NbMo2Se4Te2, neutral Te-on-Se antisite (next to 2 Mo and 1 Nb) in a sheet, 27-atom cell by OFR2 => near-Fermi-level density of states (DOS, window half-width ≈ 0.4 eV) 0.521 states/eV per atom
W-Mo-Ir-Cu compound W₅MoIr₅Cu (Pm), neutral tungsten monovacancy (site 1 of 5), 24-atom supercell, elemental reference states by HSE06 (remark: doubtful: it includes the strain energy of another functional's geometry) => formation energy 3.77 eV
USbSe (P4/nmm), (100) surface, 6.1 Å film by MACE-MPA-0 (machine-learned potential) => γ_surf 0.82 J/m^2
Ca-Zn-Al compound CaZn₂Al₂ (P4/nmm), (110) facet, slab thickness = 8.3 Å by r²SCAN (remark: doubtful) => near-Fermi-level density of states (DOS, window half-width ≈ 0.2 eV) 0.429 states/eV per atom
CHf₂Sn (R3m) by HSEsol => near-Fermi-level density of states (DOS, window half-width ≈ 0.2 eV) 0.283 states/eV per atom, Fermi-surface average of v_F 7.754 10⁵ m/s
NiPd5Si3 (Amm2) by MACE-MPA-0 (machine-learned potential) => mean atomic volume 14.0 A^3/atom
Mg4AlSn (P4/mmm), (101) surface, 7.7 Å film by MS-B86bl => vacuum work function 3.36 eV
SnS₂ (tin sulfide) (R3̄m), iron at the tin position (site 1 of 2), sublattice concentration 1/12 by r²SCAN+rVV10 => lattice parameter along the a axis 3.641 angstrom, c 53.33 angstrom, average distance from the dopant site to its 6 nearest neighbors 2.363 angstrom, change in average atomic volume -1.768 %
SrRhSn (P4/nmm) by HSE06 (remark: doubtful: it includes the strain energy of another functional's geometry) => E_form -0.73 eV/atom
TiNbWAl9 (Cm), Hf substituting for Nb, 1 in 5 by r²SCAN+SOC (remark: doubtful: it includes the strain energy of another functional's geometry) => ΔE_sub 0.32 eV
Mn3Ga, (10-10) film, about 9 Å thick, with In for the outermost Ga by PBEsol (remark: doubtful) => near-Fermi-level density of states (DOS, window half-width ≈ 0.2 eV) 1.033 states/eV per atom, degree of spin polarisation around E_F -23.44 %, highest spin magnetic moment among all atomic sites 2.193 Bohr magnetons
YScB4 (P6/mmm), neutral C interstitial, 24-atom cell by r²SCAN => maximum change in position of a host atom 0.444 angstrom